| compound | space group | system | measured | theory | result |
|---|---|---|---|---|---|
| Ti<sub>6</sub>O (titanium oxide) | P-31m | +3.6% uniaxial strain along [0001] | - | PET-OMat-S (machine-learned potential) | E<sub>strained</sub> − E<sub>unstrained</sub> 11.06 meV/atom; σ (uniaxial, tension positive) 6.442 GPa |
| HfTiZnGa | I-4m2 | - | - | DFT-LDA | N(E) within ~0.2 eV of E<sub>F</sub> 0.762 states/eV per atom; ⟨v<sub>F</sub>⟩ 3.526 10⁵ m/s |
| Mn<sub>2</sub>AlGe (manganese aluminum germanide) | I4mm | - | - | AM05 | N(E) within ~0.2 eV of E<sub>F</sub> 0.646 states/eV per atom; ⟨v<sub>F</sub>⟩ 1.962 10⁵ m/s |
| ilmenite-type MgGeO3 | R-3 | - | MgGeO3 (phase not stated): refractive index 1.741 (at 589 nm, least principal value) | HSE06+BSE | refractive index at λ = 589 nm from the Bethe–Salpeter equation 1.905 |